Sb2TaVO8 in Cm, No. 8 was studied in PBEsol+U (remark: doubtful: it includes the strain energy of another functional's geometry), where its ΔH_mix relative to SbVO4 (Cmc21) and SbTaO4 (Cmc21) equals -7.524 meV/atom.